Simulation summary

Al diffusion along the Σ17 (530)[001] symmetric tilt grain boundary in bcc Mo
functional: RPBE
remark: the same calculation in r2SCAN missed its lab check
E<sub>m</sub>(Al_Mo–V_Mo) along [001]: 1.33 eV
E<sub>m</sub>(Al_Mo–V_Mo) along [3-50]: 1.48 eV
activation energy for migration of the Al interstitial or interstitialcy along [001]: 1.25 eV